1. one Al atom on free-standing monolayer 1H-MoS2 with a vacancy of one Mo and three of its S neighbours (cut from the upper face): RPBE on r²SCAN+rVV10 geometries (remark: the same calculation in r2SCAN+rVV10 missed its lab check) E_bind at the most favourable binding site, free-atom reference, positive when bound 3.94 eV, energy of the most strongly bound site measured from the adatom state on the pristine sheet -2.95 eV
2. one Y atom on free-standing graphene with a single C vacancy whose 3 rim atoms are replaced by N: RPBE on r²SCAN+rVV10 geometries (remark: the same calculation in r2SCAN+rVV10 missed its lab check) E_bind at the most favourable binding site, free-atom reference, positive when bound 5.34 eV, energy of the most strongly bound site measured from the adatom state on the pristine sheet -4.39 eV
3. one ruthenium atom on free-standing graphene with a double vacancy whose 4 edge atoms are replaced by oxygen: RPBE on r²SCAN+rVV10 geometries (remark: the same calculation in r2SCAN+rVV10 missed its lab check) E_bind at the most favourable binding site, free-atom reference, positive when bound 1.41 eV, energy of the most strongly bound site measured from the adatom state on the pristine sheet -0.49 eV
4. Sr (single atom) / free-standing pristine 1L 1T-PtS₂: HSE06+rVV10 on r²SCAN+rVV10 geometries (remark: the same calculation in r2SCAN+rVV10 missed its lab check) E_bind at the most favourable binding site, free-atom reference, positive when bound 3.07 eV, transition-state energy for penetration relative to the free atom 1.31 eV
5. cubic aluminium (Fm3̄m, cubic), substitutional Ti-Ti pair on Al sites, supercell, N_sites = 108: RPBE on rescaled r²SCAN geometries (remark: the same calculation in r2SCAN missed its lab check on indium's pairs in Cu and Ag; takes r2SCAN's k-mesh correction, which is too large for this functional) binding energy of the lowest-energy configuration found (positive = attractive) 0.123 eV
6. one In atom on suspended single-layer 1H-MoSe₂ containing one Mo vacancy: r²SCAN+rVV10 (remark: this method missed its lab check) E_bind at the most favourable binding site, free-atom reference, positive when bound 4.71 eV, energy of the In atom at its global minimum site, bulk In as reference -2.07 eV, energy of the most strongly bound site measured from the adatom state on the pristine sheet -3.50 eV
7. single Fe atom on freestanding monolayer h-BN with one N vacancy: r²SCAN+rVV10 (remark: this method missed its lab check) E_bind at the most favourable binding site, free-atom reference, positive when bound 3.81 eV, transition-state energy for penetration relative to the free atom -0.72 eV, energy of the Fe atom at its global minimum site, bulk Fe as reference 1.07 eV, relative energy of the pass-through transition state (zero: Fe atom in its bulk) 4.16 eV, energy of the most strongly bound site measured from the adatom state on the pristine sheet -3.42 eV, energy relative to an adatom on the pristine sheet at the transition state for passing through -0.33 eV
8. single Ru atom on free-standing monolayer 1H-TaS₂ with one S of the top layer substituted by O: rev-vdW-DF2 (remark: the same calculation in r2SCAN+rVV10 missed its lab check) E_bind at the most favourable binding site, free-atom reference, positive when bound 6.56 eV, transition-state energy for penetration relative to the free atom -3.00 eV, energy of the Ru atom at its global minimum site, bulk Ru as reference 0.60 eV, relative energy of the pass-through transition state (zero: Ru atom in its bulk) 4.17 eV, energy of the most strongly bound site measured from the adatom state on the pristine sheet -1.26 eV, energy relative to an adatom on the pristine sheet at the transition state for passing through 2.30 eV
9. one Hf atom on free-standing pristine monolayer InSe: r²SCAN+rVV10 (remark: this method missed its lab check; the atom pulls one of the sheet's from its place; a lower state that displaces an atom of the sheet isn't counted) E_bind at the most favourable binding site, free-atom reference, positive when bound 4.65 eV, energy of the Hf atom at its global minimum site, bulk Hf as reference 2.04 eV
10. Mo single atom on pristine InSe monolayer, free-standing: rev-vdW-DF2 on r²SCAN+rVV10 geometries (remark: the same calculation in r2SCAN+rVV10 missed its lab check) E_bind at the most favourable binding site, free-atom reference, positive when bound 3.18 eV
11. one Li atom on free-standing monolayer h-BN with a single B vacancy whose 3 rim atoms are replaced by O: RPBE on r²SCAN+rVV10 geometries (remark: the same calculation in r2SCAN+rVV10 missed its lab check) E_bind at the most favourable binding site, free-atom reference, positive when bound 0.71 eV, transition-state energy for penetration relative to the free atom 0.35 eV, energy of the most strongly bound site measured from the adatom state on the pristine sheet -0.77 eV, energy relative to an adatom on the pristine sheet at the transition state for passing through 0.28 eV
12. Ru adatom on freestanding 1H-MoS₂ (monolayer, ε = 4% biaxial tension) with one S vacancy on each side, nearest to each other: rev-vdW-DF2 on r²SCAN+rVV10 geometries (remark: the same calculation in r2SCAN+rVV10 missed its lab check) E_bind at the most favourable binding site, free-atom reference, positive when bound 6.08 eV, transition-state energy for penetration relative to the free atom -5.13 eV, energy of the most strongly bound site measured from the adatom state on the pristine sheet -2.68 eV, energy relative to an adatom on the pristine sheet at the transition state for passing through -1.72 eV